Simulation summary

YIr4Ge6 (No. 121), neutral H_i, supercell size: 33 atoms, reference: pure elements; DFT (PBEsol); formation energy: 0.8 eV
Ta4In (001) (No. 87), 6.9-Å-thick slab; r2SCAN+SOC; surface energy: 2.5 J/m²
Sr2P2O7 (No. 12), Sn_P, 25% Sn doping; hybrid DFT (HSE06); calculated widest gap near the Fermi level: 3.454 eV; calculated gap between filled and empty levels: 1.729 eV; net spin moment of the cell: 1 μB; largest spin moment on one atom: 0.826 μB
LiFeO3 (R-3), neutral Li-on-Fe antisite, 40-atom cell; DFT (r2SCAN); calculated widest gap near the Fermi level: 0.766 eV; calculated gap between filled and empty levels: 0.338 eV
Ta3V2C5, (100) film, about 9 Å thick ({211} on the underlying cubic axes), with W for the outermost Ta; rev-vdW-DF2; density of states within about 0.2 eV of the Fermi level: 0.446 states/eV per atom
KMnSbI6 (11-20) (No. 149), 11.3-Å-thick slab; PBEsol+DMFT; calculated band gap: 2.4 eV
YRu6As4 (No. 187), Ge_As (9-fold site), site fraction 1/12; vdW-DF3-opt1; density of states within about 0.4 eV of the Fermi level: 0.617 states/eV per atom
La2LuNbO7 (No. 40); hybrid DFT (HSE06); mean distance from Lu to its 4 nearest neighbours: 2.244 Å
YClBr2 (No. 12), two-dimensional (2D) nanosheet, 3L; HSE06+D3(BJ); ionization energy: 8.3 eV
CaAgCuSi2, (100) film, about 8 Å thick, with Cd for the outermost Ag; optB88-vdW; density of states within about 0.2 eV of the Fermi level: 0.333 states/eV per atom
Fe4CoAl (P4/mmm), (110) surface, 7.9 Å film; r2SCAN+rVV10; density of states within about 0.2 eV of the Fermi level: 0.583 states/eV per atom; spin polarisation near the Fermi level: -47.37 %; largest spin moment on one atom: 2.996 μB
FeRuCo6Ni6 (Amm2); DFT (r2SCAN); formation energy: 0.0 eV per atom